Simulation summary

wurtzite gallium(III) nitride (P6_3mc), W dopant on a Ga site (WGa), charge +1, 2 unpaired electrons, no free-carrier scattering, 1e20 defects/cm³, averaged over directions by r²SCAN + T-matrix and Boltzmann transport (remark: this method missed its lab check on dopants that give free carriers; the defect's scattering is probably a little low; leaves out scattering by the defect's spin or reorientation) => lattice thermal conductivity κL at room temperature for a boundary mean free path of 20 nm 16.4 W/(m K), lattice thermal conductivity κL at room temperature for a boundary mean free path of 100 nm 34.3 W/(m K), lattice thermal conductivity κL at room temperature for a boundary mean free path of 1000 nm 57.2 W/(m K)
wurtzite AlN (P63mc), Si on N's site, charge +1, 2 unpaired electrons, no free-carrier scattering, averaged over directions by PBEsol (partly with r²SCAN force constants) + T-matrix and Boltzmann transport (remark: the same calculation in r2SCAN missed its lab check on dopants that give free carriers; the defect's scattering is probably a little low; leaves out scattering by the defect's spin or reorientation; rough, as it's largely extrapolated to long waves; from a small supercell, whose images affect the defect strongly; sensitive to a small gap between the defect's levels) => lattice thermal conductivity at room temperature for a defect concentration of 1 × 10²¹ cm⁻³ 16.5 W/(m K)